[r2SCAN] a-InGaZnO (In:Ga:Zn = 1:1:2), In atom (bonded to 6 O at 2.06 to 2.30 Å), defect-free, quenched sample 1 (remark: such values missed their lab check, which had only other elements; a learned potential made the glass; the sign means little, as η is near 1): QCC C_Q for In-115 = 183 MHz, quadrupolar asymmetry parameter ηQ = 0.96
[HSE06 on r2SCAN geometries] a-InGaZnO (In:Ga:Zn = 2:2:1), In atom (bonded to 5 O; 3.87 Å from the defect) at interstitial H (charge -1; as H on metal; nearest metals In at 1.9 Å, In at 1.9 Å, Zn at 3.0 Å, Ga at 3.3 Å and In at 3.4 Å) (remark: such values missed their lab check, which had only other elements; a learned potential made the glass; usually not the lowest form at this charge): QCC C_Q for In-115 = 240 MHz
[r2SCAN] amorphous InGaZnO4 of low density (5.24 g/cm³), In atom (bonded to 6 O; 3.42 Å from the defect) at an O vacancy holding two H (charge +2; as one H on metal and a hydroxyl; the missing O was bonded to 2 Ga and 1 Zn; nearest metals Ga at 1.9 Å, Ga at 1.9 Å, Zn at 2.6 Å, In at 3.6 Å and Ga at 3.8 Å) (remark: such values missed their lab check, which had only other elements; a learned potential made the glass): QCC C_Q for In-115 = -344 MHz, quadrupolar asymmetry parameter ηQ = 0.10
[HSE06 on r2SCAN geometries] a-InGaZnO (In:Ga:Zn = 4:1:1), In atom (bonded to 5 O; 3.76 Å from the defect) at interstitial H (charge -1; as a hydroxyl; nearest metals In at 2.3 Å, Zn at 2.4 Å, In at 2.5 Å, Zn at 2.5 Å and In at 2.7 Å) (remark: such values missed their lab check, which had only other elements; a learned potential made the glass; it may ionize in a larger cell; metals trap two of the electrons, and in HSE06 such forms are almost never as stable as charge +1): QCC C_Q for In-115 = 160 MHz
[LAK on r2SCAN geometries] amorphous In-Ga-Zn oxide (In:Ga:Zn = 3:1:1), In atom (bonded to 6 O; 3.57 Å from the defect) at an O vacancy holding two H (charge 0; as two H on metals; the missing O was bonded to 2 In and 2 Zn; nearest metals Zn at 1.9 Å, In at 2.2 Å, Zn at 2.5 Å, In at 2.5 Å and Zn at 3.0 Å) (remark: such values missed their lab check, which had only other elements; a learned potential made the glass): QCC C_Q for In-115 = -250 MHz
[HSE06 on r2SCAN geometries] indium gallium oxide (amorphous, 3 In per 1 Ga), In atom (with a share of the trapped electrons; neighbours O at 2.10, 2.14 and 2.19 Å; nearest metal Ga at 2.64 Å; 2.02 Å from the defect) at an O vacancy (charge 0; the missing O was bonded to 1 In and 2 Ga; nearest metals Ga at 2.0 Å, In at 2.0 Å, Ga at 2.7 Å, Ga at 3.2 Å and In at 3.5 Å) (remark: such values missed their lab check, which had only other elements; a learned potential made the glass): QCC C_Q for In-115 = -421 MHz, quadrupolar asymmetry parameter ηQ = 0.21
[HSE06 on r2SCAN geometries] indium zinc oxide (amorphous, 1 In per 1 Zn), In atom (bonded to 6 O; 3.15 Å from the defect) at interstitial H (charge +1; as a hydroxyl; nearest metals In at 2.5 Å, In at 2.6 Å, In at 2.9 Å, In at 3.2 Å and Zn at 3.2 Å) (remark: such values missed their lab check, which had only other elements; a learned potential made the glass; includes a lasting rearrangement of the glass): QCC C_Q for In-115 = 246 MHz
[LAK on r2SCAN geometries] indium gallium oxide (amorphous, 1 In per 1 Ga), In atom (bonded to 5 O at 2.07 to 2.31 Å), defect-free, quenched sample 3 (remark: such values missed their lab check, which had only other elements; a learned potential made the glass; the sign means little, as η is near 1): QCC C_Q for In-115 = 313 MHz
[HSE06 on r2SCAN geometries] indium zinc oxide (amorphous, 1 In per 2 Zn), In atom (bonded to 6 O; 3.86 Å from the defect) at interstitial H (charge -1; as H on metal; nearest metals Zn at 1.5 Å, In at 2.2 Å, Zn at 2.5 Å, In at 2.6 Å and Zn at 2.8 Å) (remark: such values missed their lab check, which had only other elements; a learned potential made the glass; usually not the lowest form at this charge; includes a lasting rearrangement of the glass): QCC C_Q for In-115 = 148 MHz
[r2SCAN] a-InGaZnO (In:Ga:Zn = 4:2:3), In atom (bonded to 5 O; to 6 O without the defect; 2.46 Å from the defect) at an O vacancy holding one H (charge +1; as H on metal; the missing O was bonded to 2 In and 2 Ga; nearest metals Ga at 1.8 Å, Ga at 2.1 Å, In at 2.5 Å, In at 2.5 Å and Zn at 3.2 Å) (remark: such values missed their lab check, which had only other elements; a learned potential made the glass): QCC C_Q for In-115 = -128 MHz, quadrupolar asymmetry parameter ηQ = 0.56
[LAK on r2SCAN geometries] amorphous In-Zn oxide (In:Zn = 1:3), In atom (bonded to 5 O at 2.10 to 2.26 Å), defect-free, quenched sample 1 (remark: such values missed their lab check, which had only other elements; a learned potential made the glass): QCC C_Q for In-115 = 244 MHz
[LAK on r2SCAN geometries] indium zinc oxide (amorphous, 5 In per 1 Zn), In atom (bonded to 6 O at 2.12 to 2.39 Å), defect-free, quenched sample 2 (remark: such values missed their lab check, which had only other elements; a learned potential made the glass): QCC C_Q for In-115 = 221 MHz